{"compound": "a regular C-C bond near the interface of SiO2 on the polar faces of 4H-SiC (model 4)", "system": "1.1 Å into the 4H-SiC from interface 1, the Si face, (0001), of 4H-SiC against SiO2, total charge 0, reaction: C-C + H2O → C-OH + H-C", "method": "HISS", "remark": "one path at one site in one model; not checked against measurements", "activation energy of the forward reaction [eV]": 3.59, "backward barrier [eV]": 2.14, "reaction energy [eV]": 1.45}
{"compound": "SiO2 on a Si(001) substrate (model #2)", "system": "Si dangling bond (backed by three Si, a centre of the Pb family) near the interface, 1.2 Å into the Si from interface 2, total charge 0, reaction: Si• + H2 → Si-H + H", "method": "LC-ωPBE", "remark": "one path at one site in one model; the released atom ends up bonded, not free; the same calculation in HSE06 missed its lab check", "activation energy of the forward reaction [eV]": 0.77, "backward barrier [eV]": 0.87, "reaction energy [eV]": -0.10}
{"compound": "regular zinc-oxygen bond near the interface of amorphous SiO2 on amorphous InGaZnO4", "system": "0.6 Å into the amorphous SiO2 from interface 1, total charge 0, reaction: Zn-O + H2O → Zn-OH + H-O", "method": "r2SCAN+rVV10", "remark": "one path at one site in one model; the bonds that change differ from those named; not checked against measurements", "activation energy of the forward reaction [eV]": 1.93, "backward barrier [eV]": 0.27, "reaction energy [eV]": 1.66}
{"compound": "Si dangling bond back-bonded to three O atoms near the interface of SiO2 on Si0.75Ge0.25(001) strained to Si", "system": "3.6 Å into the amorphous SiO2 from interface 2, total charge 0, reaction: Si• + H2 → Si-H + H", "method": "r2SCAN+rVV10", "remark": "one path at one site in one model; the same calculation in HSE06 missed its lab check", "activation energy of the forward reaction [eV]": 0.47}